Computed values

r2SCAN meta-GGA run on amorphous In-Ga oxide (In:Ga = 1:2), O vacancy holding two H (charge +2) (remark: not checked against measurements; a learned potential made the glass; with the core hole its sign may differ; some sites aren't minima in HSE06; some sites include a lasting rearrangement of the glass) finished: scatter (1σ) of the initial-state O 1s binding-energy shift (among 8 sites, each averaged over the O other than a hydroxyl's within 4 Å of the defect, relative to the same atoms without it) = 0.06 eV
ωB97M-V//r2SCAN+rVV10 run on HfF4(100) with one added HfF4 unit, reaction HfH2* + F* + SiH4(g) → HfH3* + SiH3F(g) at the added Hf atom (originally bonded to 6 F), 1.52 nm² cell (remark: not checked against measurements) finished: reaction energy of the ligand's uptake = 0.87 eV
HSE06 hybrid DFT run on cubic Sc2O3, point defect V_Sc, on the Sc site with 6 O neighbours at a mean 2.12 Å, net spin 1 μB at charge -2 and 0 μB at charge -3 (remark: one charge is never the lowest (negative U)) finished: mass-weighted displacement ΔQ between the charge states (-2/-3) = 1.91 amu^½ Å, largest displacement of an atom between the charge states (-2/-3) = 0.16 Å
r2SCAN meta-GGA run on amorphous oxide of Ga and Zn in the atomic ratio 2:1, O atom (neighbours Ga at 1.87 Å (which has 4 O), Ga at 1.90 Å (5 O), Ga at 1.91 Å (3 O); 4.31 Å from the defect) at an O vacancy holding one H (charge 0; as H on metal; the missing O was bonded to 2 Ga and 2 Zn; nearest metals Zn at 1.9 Å, Ga at 2.0 Å, Zn at 2.4 Å, Ga at 2.4 Å and Zn at 3.4 Å) (remark: a learned potential made the glass; it may ionize in a larger cell; this form is never the stable one in HSE06) finished: net s spin on the atom (in its PAW sphere) = 0.014 electrons, net p spin on the atom (in its PAW sphere) = 0.069 electrons